MoP (P-6m2), free-standing 1.13 nm thick (11-20) film, 7 atomic layers, with 5.6 F atoms/nm² adsorbed in an ordered layer on the top face, 300 K, current along [0001]
functional: RPBE on rescaled r²SCAN geometries
remark: not checked against measurements; functionals differ widely on its moments; for the clean film: very sensitive to the Fermi level
ballistic conductance relative to the clean film along the same crystal direction: 1.35

Ti2CN (I41/amd), Pt migration by the interstitial mechanism, an ordered alloy
functional: RPBE on r²SCAN geometries
remark: not checked against measurements
E<sub>m</sub> along [100]: 1.41 eV
activation energy for migration in three dimensions: 1.66 eV
solution energy at the highest saddle point, relative to bulk Pt: 9.97 eV
relative energy of the true interstitial configuration, referenced to the most stable configuration with the atom on a host site: 0.95 eV
interstitial migration energy E<sub>m</sub> along a path that never takes a substitutional site: 0.47 eV

ordered Hf<sub>0.5</sub>Zr<sub>0.5</sub>O<sub>2</sub> (Pc), Al<sub>Zr</sub>, total spin moment of 1 μB in the 0 charge state and 0 μB in the -1 charge state
functional: HSE06 hybrid DFT
remark: the same atoms are lower as another defect; from an extrapolated curve; such barriers missed their lab check, and real ones can be far lower
Marcus barrier height for electron trapping at the defect with charge 0: 1.81 eV

RuO<sub>4</sub> on the fully Si–H terminated Si(110) surface, 0.80 intact molecules per nm²
functional: rev-vdW-DF2//r²SCAN+rVV10
remark: not checked against measurements; at best metastable, as a reacted form is lower in r2SCAN+rVV10; a bond of the surface opens
E<sub>ads</sub> (negative for stable adsorption): -2.46 eV

amorphous InGaZnO_x (In/Ga/Zn molar ratio 1/2/1), O atom (bonded to 1 In and 2 Ga; 2.53 Å from the defect) at an O vacancy holding one H (charge -1; as H on metal; the missing O was bonded to 1 In and 2 Ga; nearest metals Ga at 1.9 Å, Ga at 1.9 Å, Zn at 3.0 Å, Ga at 3.1 Å and Ga at 3.2 Å)
functional: HSE06 on r²SCAN geometries
remark: such values missed their lab check; a learned potential made the glass; it may ionize in a larger cell; metals trap two of the electrons, and in HSE06 such forms are almost never as stable as charge +1; includes a lasting rearrangement of the glass
oxygen-17 quadrupolar coupling C_Q: 5.29 MHz

protonolysis reaction GaFI<sub>2</sub>(g) + HI(g) → GaI<sub>3</sub>(g) + HF(g)
functional: ωB97X-D3(BJ)
Ga-I bond length in the first product (bond formed by the reaction): 2.44 angstrom
Mayer bond order of the new Ga-I bond in the first product: 1.18
Hirshfeld atomic charge of gallium in product 1: 0.32 e
length of the newly formed H–F bond in the second product: 0.93 angstrom
BO_Mayer(H–F) of the new bond in product 2: 0.97

Hf<sub>0.5</sub>Zr<sub>0.5</sub>O<sub>2</sub>:Ba (3.12 cat%) in the monoclinic P21/c phase with compensating V_O on 1.56% of sites, epitaxially strained to the (111) plane of the polar phase at +1% biaxial strain, in its own lowest-energy orientation, single Zr<sub>16</sub>Hf<sub>15</sub>BaO<sub>63</sub> SQS
functional: r2SCAN meta-GGA
remark: not checked against measurements
energy difference from the polar Pca2_1 film, E − E<sub>film</sub>(Pca2_1): 24.0 meV per formula unit

C-type Dy<sub>2</sub>O<sub>3</sub>, Ni<sub>i</sub>
functional: r²SCAN with HSE06 band edges
remark: a lower state may be missing; a further charge may be stable
q<sub>min</sub> (lowest stable charge state): 0.00 e

beta-ZrF<sub>4</sub> (-111), ligand transfer F* + Al(C2H5)3 → C2H5* + AlF(C2H5)2, which hands C2H5 to a top Zr atom (originally bonded to 6 F), in-plane supercell area: 1.80 nm2
functional: ωB97M-V//r²SCAN+rVV10
remark: r2SCAN+rVV10 missed its lab check on barriers; a higher saddle may lie on the way; a lower path may exist
activation barrier relative to the adsorbed state: 0.28 eV
transition-state energy relative to the separated reactants: -0.73 eV
transition-state energy relative to the adsorbed products: 0.14 eV

heavily doped InGaZnO<sub>4</sub> (R3m) in which 3.1×10²¹ bromine atoms per cm³ replace 6.25% of the oxygen atoms, Ga, Zn in separate layers, ordered array of neutral dopants, site adjacent to 1 Ga and 3 Zn atoms, undoped-host r2SCAN cell, site point group 3m, SOC off
functional: HSE06 on r²SCAN geometries
remark: this method missed its lab check; the structure may be peculiar to so small a cell; the mass is rough, as the band is strongly mixed
electron optical mass: 0.643 m₀
bare plasma frequency ω<sub>p</sub>: 2.56 eV

amorphous In-Ga-Zn oxide (In:Ga:Zn = 2:3:1), O atom (neighbours Zn at 2.01 Å (which has 3 O), In at 2.12 Å (5 O), In at 2.15 Å (6 O), In at 2.30 Å (6 O); 2.71 Å from the defect) at an O vacancy (charge 0; the missing O was bonded to 2 In, 1 Ga and 1 Zn; nearest metals Zn at 1.6 Å, Ga at 1.7 Å, In at 2.4 Å, In at 2.6 Å and In at 3.5 Å)
functional: LAK ΔSCF on r²SCAN geometries
remark: not checked against measurements; a learned potential made the glass
O 1s binding energy relative to the average for oxygen in the defect-free film: 0.04 eV

Ge solute at the Ru(0001)∥bcc-Ta(110) CSL interface, one impurity atom per 0.76 nm², near-coincidence match of 6:5 surface cells, in-plane rotation 19.5°, misfit accommodated by straining the tantalum 0.2% and -1.8%
functional: DFT (PBEsol)
remark: not checked against measurements; an idealized interface, with no sites tried inside the Ta
impurity segregation energy from substitutional solution in bulk ruthenium, energetically most favourable site (negative if bound): -0.54 eV

reaction Mo((CH3)3CN)2Cl2* → Mo(CH3C(CH2)(CH3)N)((CH3)3CN)Cl2* + H* on Mo(110) precovered with 9.1 NH per nm², periodic surface cell of 1.75 square nanometres
functional: harmonic transition-state theory on RPBE//rev-vdW-DF2
remark: the layer rearranges into a higher form than its reference, and a lower one may exist; the layer has a lower arrangement that the search missed; may be too fast, as any rise to the separated fragments isn't counted; the reactant is unbound in this method, so this means little
log10(k<sub>f</sub>/s⁻¹) at 200 °C: 0.8
log10(k<sub>f</sub>/s⁻¹) at 300 °C: 2.9
log10(k<sub>f</sub>/s⁻¹) at 400 °C: 4.4

amorphous gallium zinc oxide with an atomic Ga:Zn ratio of 1:1, H atom (neighbours Ga at 1.71 Å (which has 3 O), Ga at 1.80 Å (3 O); nearest O at 2.77 and 2.83 Å) at an O vacancy holding two H (charge +2; as one H on metal and a hydroxyl; the missing O was bonded to 2 Ga and 1 Zn; nearest metals Ga at 1.9 Å, Ga at 1.9 Å, Ga at 3.5 Å, Zn at 3.8 Å and Ga at 3.8 Å)
functional: r2SCAN meta-GGA
remark: such values missed their lab check, which had only other elements; a learned potential made the glass; includes a lasting rearrangement of the glass
C_Q (e²qQ/h) of ²H: 0.066 MHz
electric field gradient asymmetry parameter: 0.26

SiC (P63mc), Cl on C's site at the Si core of the basal 90° Shockley partial, 4H polytype, Burgers vector 1/3⟨1-100⟩, line along ⟨11-20⟩, glide plane (0001), core structure: glide set, with the double-period reconstruction, one defect per 12.3 Å of line
functional: HSE06 on r²SCAN geometries
remark: the same calculation in r2SCAN missed its lab check in Si
defect–dislocation binding energy for q = +3, positive for attraction: 1.45 eV
defect–dislocation binding energy for q = +2, positive for attraction: 1.51 eV
defect–dislocation binding energy for q = +1, positive for attraction: 1.78 eV
defect–dislocation binding energy for q = 0, positive for attraction: 1.76 eV
defect–dislocation binding energy for q = -1, positive for attraction: 1.92 eV

oxidation of the Si-Si bond in the silicon cluster model SiF<sub>3</sub>-SiH<sub>3</sub> by aqueous H<sub>2</sub>O<sub>2</sub>/NH<sub>3</sub>, +3 explicit H2O, [preassociated etchant] = 1 M, stepwise oxidation
functional: B3LYP-D4/C-PCM
remark: this method missed its lab check; a deeper minimum may come first, from which it would be higher
ΔG at 25 °C from the lower to the upper of the two points defining the ωB97M-V barrier: 22.8 kJ/mol

regular N atom near the interface of nitrided SiO2 on the polar faces of 4H-SiC, 1.0 Å into the 4H-SiC from interface 2, the C face, (000-1), of 4H-SiC against nitrided SiO2, total charge +1, reaction: H in a bond of the channel → H on the interface's N
functional: r2SCAN meta-GGA
remark: one path at one site in one model; not checked against measurements
backward barrier: 0.77 eV

bare (110) surface of InP, band of the In-Cl stretch of Cl bonded to In (one mode per cell) at the reacting site after the step HfCl4 → HfCl3* + Cl*, slab model with a cell area of 1.5 nm²
functional: DFT (PBEsol)
remark: not checked against measurements; the product may have lower forms
IR intensity per cell with the field normal to the surface: 3.8 km/mol

α-In2Se3-type monolayer of Al2Se3 in its polar form, fourfold-coordinated metal beneath, sixfold above, external out-of-plane field D/ε0, positive upward, fixed geometry
functional: HSE06 on r²SCAN+rVV10 geometries
remark: not checked against measurements
computed E<sub>g</sub> (E<sub>ext</sub> = -2 V/nm): 2.463 eV
computed E<sub>g</sub> (E<sub>ext</sub> = 0 V/nm): 2.385 eV
computed E<sub>g</sub> (E<sub>ext</sub> = 2 V/nm): 2.303 eV

Ir(111) with a quarter monolayer of O adsorbed at fcc hollows in a (2×2) pattern, surface Ir atom (bonded to 9 Ir, and to I of the adsorbate; 1.2 Å below the adsorbate-free surface's top heavy atom; one of 3 alike) beside intact adsorbed TiI4, coverage 0.98 × 10¹⁴ cm⁻²
functional: r²SCAN on r²SCAN+rVV10 geometries
remark: at best metastable, as a reacted form is lower; a bond of the surface opens
ground-state QTAIM charge of Ir: -0.05 e
q<sub>Bader</sub>(Ir) with the core hole (hole charge included): -0.20 e
spread of initial-state Ir 4f7/2 binding-energy shifts over like sites (maximum minus minimum): 0.11 eV

free-standing ZrO<sub>2</sub> slab (parent phase: antipolar orthorhombic Pbca, orientation: (100), cation layers: 6), H<sub>2</sub>O adsorbed on both surfaces at 3 per 27 Å² each, indexed to lattice parameters 10.1, 5.3 and 5.1 Å
functional: r²SCAN+rVV10
remark: not checked against measurements; the bare film is only metastable; some molecules are loosely bound and turn easily; sensitive to the arrangement of H
IP − IP_bare (each from the bulk valence band edge and averaged over both faces): -1.28 eV

free-standing rhombohedral (R3) HfO<sub>2</sub>(111) slab with 5 cation layers, indexed on a 5.1 × 5.1 × 5.1 Å cell, with 2 × (O replaced by 2 F) on each face per 44 Å² cell, faces named by its polarization as cut
functional: r²SCAN+rVV10
remark: not checked against measurements; the film left that phase as it relaxed, and what it became depends on the search
mean bond length of F bound to 1 cation (at the polarization's negative face): 1.89 Å
mean Bader charge of F bound to 1 cation (at the polarization's negative face): -0.67 e
average bond length d<sub>avg</sub> of F coordinated to 2 metal atoms at the surface with negative polarization charge: 2.13 angstrom
Bader charge averaged over F atoms bound to 2 cations on the face with negative polarization charge: -0.75 e
average bond length d<sub>avg</sub> of O coordinated to 3 metal atoms at the surface with negative polarization charge: 2.09 angstrom
Bader charge averaged over O atoms bound to 3 cations on the face with negative polarization charge: -1.30 e

alpha-Al<sub>2</sub>O<sub>3</sub>, nearest-neighbor Ca<sub>Al</sub>–F<sub>O</sub> pair, charge +2, spin 1, about C1 symmetry, nucleus: F with 2 Al at 1.84 to 2.01 Å and 1 Ca at 2.10 Å, part of the defect, 5.7 Å from the atom with the most spin
functional: HSE06 hybrid DFT
remark: in a test radical the isotropic part was over 25% off the all-electron value
principal fluorine-19 hyperfine coupling closest to zero: 0.54 MHz
intermediate-magnitude principal value of the ¹⁹F hyperfine tensor: -0.73 MHz
largest-magnitude principal value of the ¹⁹F hyperfine tensor: -1.77 MHz
core contribution to the ¹⁹F Fermi-contact hyperfine coupling: 0.06 MHz

bare Rh(111), O atom (in CO; bonded to C; one of 2 alike) of the adsorbed product of the step Co(C5H5)(CO)* → Co(C5H5)* + CO* (earlier: CoCp(CO)2 dissociates at its bond to CO), coverage 1.01 per nm²
functional: r²SCAN ΔSCF on r²SCAN+rVV10 geometries
remark: its lab check passed, but had no case like this; may be in another magnetic state; the product may have lower forms
binding energy of the O 1s photoemission line (zero at the Fermi level, calibrated using one measured line): 530.40 eV

single Sc atom on freestanding monolayer 1H-WS<sub>2</sub> with one W and three adjacent S atoms removed from the upper face, at the highest point of the minimum-energy path through the sheet
functional: r²SCAN+rVV10
out-of-plane position relative to the sheet centre plane: -0.66 angstrom
Bader charge on the Sc atom: 1.62 e
site-projected moment of Sc (Hirshfeld scheme): 0.02 μ_B
total magnetisation: 1 μ_B
d<sub>min</sub>(Sc–S): 2.38 angstrom
d<sub>min</sub>(Sc–W): 3.04 angstrom

F on O's site in amorphous In-Ga oxide (In:Ga = 2:1), at an O site originally bonded to Ga at 1.86 Å, Ga at 1.94 Å, In at 2.26 Å
functional: HSE06 (relaxed in HSE06)
remark: a learned potential made the glass; not checked against measurements; one site in one model
Fermi level, counted upwards from the conduction band minimum, at which the ion takes two electrons and parts into a neutral O vacancy and a distant ion (charge +1): 1.11 eV

antipolar orthorhombic (Pbca) HfO2 with uncompensated vacancies on 3.12% of the O sites, clamped to the polar phase's (001) plane at +2% biaxial strain, in its own lowest orientation, Hf32O62 cell
functional: DFT-LDA
remark: not checked against measurements
smallest pseudocubic lattice constant: 4.862 angstrom
b<sub>pc</sub> (a<sub>pc</sub> ≤ b<sub>pc</sub> ≤ c<sub>pc</sub>): 5.073 angstrom
longest pseudocubic axis: 5.286 angstrom

gaseous Ni(OH)(hfac), name: (hexafluoroacetylacetonato)(hydroxo)nickel
functional: G0W0@ωB97X-D3(BJ)//ωB97X-D3(BJ)
remark: not checked against measurements
binding energy of occupied level 31 counted down from the HOMO, degenerate levels counted once: 17.3 eV
binding energy of occupied level 32 counted down from the HOMO, degenerate levels counted once: 17.3 eV
binding energy of occupied level 33 counted down from the HOMO, degenerate levels counted once: 17.8 eV
binding energy of occupied level 34 counted down from the HOMO, degenerate levels counted once: 18.1 eV
binding energy of occupied level 35 counted down from the HOMO, degenerate levels counted once: 19.0 eV
binding energy of occupied level 36 counted down from the HOMO, degenerate levels counted once: 19.0 eV

Ir_i in amorphous Ga<sub>2</sub>O<sub>3</sub>, total charge +2, sample mean over the set of cells
functional: r2SCAN meta-GGA
remark: a learned potential made the glass; charge or spin leaves the guest in some cells
Q<sub>Bader</sub>(Ir) at the initial minimum of the migration path: 1.16 e
total magnetic moment in the initial state of migration: 1 μ_B
nearest-neighbour distance of Ir in the initial state of migration: 1.96 angstrom
lattice strain energy of the amorphous network before the migration jump: 4.41 eV

α-cristobalite SiO<sub>2</sub> (101) with silanol number α<sub>OH</sub> = 4.9 nm⁻² (single silanols), C atom (in a molecule with no bond to the surface; bonded to 2 H and 2 C) of intact adsorbed Si(nPr)(OMe)3, coverage 0.61 × 10¹⁴ cm⁻²
functional: HSE06 ΔSCF on r²SCAN+rVV10 geometries
remark: its lab check passed, but had no case like this
E<sub>B</sub>(C 1s) (adsorbate-free surface E<sub>vac</sub> = 0, calibrated to one experimental line): 291.23 eV

amorphous InGaZnO_x (In/Ga/Zn molar ratio 1/3/6), O atom (neighbours Zn at 1.96 Å (which has 4 O), Zn at 1.97 Å (4 O), Ga at 2.01 Å (5 O), In at 2.13 Å (5 O)), defect-free, melt-quenched sample 5, broadened by 1 eV, energy scale aligned to the experimental peak of ZnO
functional: LAK with a full core hole on r²SCAN geometries
remark: not checked against measurements; a learned potential made the glass
O K-edge absorption cross section at the 1st of 5 peaks: 1.06 Mb
maximum cross-section σ<sub>max</sub> of O K-edge absorption peak 2 of 5: 0.66 Mb
photoabsorption cross-section σ at the 3rd of 5 O K-edge peaks: 0.68 Mb
cross section at the 4th of 5 maxima in the O K-edge XANES: 0.60 Mb
cross section at the 5th of 5 maxima in the O K-edge XANES: 0.41 Mb

layer-ordered Y-substituted AlN (layered hexagonal, no buckling allowed, 25 cation% Y in total, all in alternate basal planes), no applied stress or strain, modeled with an Al<sub>36</sub>Y<sub>12</sub>N<sub>48</sub> cell
functional: DFT (PBEsol)
remark: not checked against measurements
unit-cell parameter a: 3.566 angstrom
c-axis lattice parameter: 4.267 angstrom